DFT results

rutile (TiO2), substitutional iridium on the titanium site, charge 0, spin 1/2, about C2h symmetry, nucleus: Ti with 6 O at 1.92 to 1.99 Å, 3.59 Å from the atom with the most spin, mean of 4 alike | r2SCAN on HSE06 geometries (remark: not checked against measurements) | ⁴⁷Ti quadrupolar coupling constant -17.2 MHz
MgO (Fm-3m), Ti on Mg's site, charge +1, spin 1/2, about D4h symmetry, nucleus: Ti with 6 O at 2.01 to 2.09 Å, part of the defect and with the most spin | DFT-HSE06 (remark: not checked against measurements) | ⁴⁷Ti quadrupolar coupling constant 35.6 MHz | electric field gradient asymmetry parameter 0.00
hafnon (HfSiO4), titanium–vacancy defect pair (Ti(Hf)–v(Si)), charge -3, spin 1/2, about Cs symmetry, nucleus: Ti with 6 O at 1.75 to 2.39 Å, part of the defect, 3.73 Å from the atom with the most spin | DFT-HSE06 (remark: not checked against measurements) | ⁴⁷Ti quadrupolar coupling constant -22.8 MHz | electric field gradient asymmetry parameter 0.50
β-Ga2O3 (C2/m), Ti on Ga's site next to a vacancy of Ga, charge +1, spin 1/2, on the Ga site with 4 O at a mean 1.84 Å and the Ga site with 4 O at a mean 1.84 Å, about C2 symmetry, nucleus: Ti with 6 O at 1.86 to 2.05 Å, part of the defect, 3.67 Å from the atom with the most spin | DD-PBE0 on HSE06 geometries (remark: not checked against measurements; the ground state is unsure; may be spin-contaminated) | ⁴⁷Ti quadrupolar coupling constant 18.6 MHz